{"formula": "CoSi2", "sg": "Fm-3m, No. 225", "case": "brittle cleavage on a (111) plane containing an interstitial oxygen layer, fluorite-type structure, 2.05 O per nm² or 1 per 4 primitive cells of the plane, neutral cell, cut between atomic planes 1.53 Å apart, with Si outermost on both sides", "xc": "r2SCAN meta-GGA", "remark": "not checked against measurements", "change in the work of rigid separation from the pure host value, per oxygen atom [eV]": 0.07, "ideal cleavage strength (rigid separation) [GPa]": 30.8, "relative change in peak traction with respect to the pure crystal [%]": 0.2}